crystal	case	functional	remark	Ti 2p3/2 CLS relative to the substrate component [eV]
(001)-oriented anatase TiO₂ after surface hydroxylation (4.7 × 10¹⁴ terminal OH groups/cm²)	surface Ti atom (bonded to 5 O, and to Cl of the adsorbate; 1.6 Å below the adsorbate-free surface's top heavy atom; one of 2 alike) beside intact adsorbed SiHCl3, at a coverage of 0.78/nm²	PBEsol ΔSCF on r²SCAN+rVV10 geometries	its lab check passed, but had no case like this; the real surface's full reconstruction is left out; less sure for a transition metal in a compound	-0.03
clean (001) face of TiSi₂ in the C54 structure	surface Ti atom (bonded to 8 Si, and to N of the adsorbate; 0.1 Å above the adsorbate-free surface's top heavy atom; one of 2 alike) beside intact adsorbed HfCp(NMe2)3, at a coverage of 0.64/nm²	PBEsol ΔSCF on r²SCAN+rVV10 geometries	its lab check passed, but had no case like this; the thin slab distorts; the surface is metastable, as it has a lower form; partly dissociated, with a bond stretched by over 18%; at best metastable, as a reacted form is lower	0.68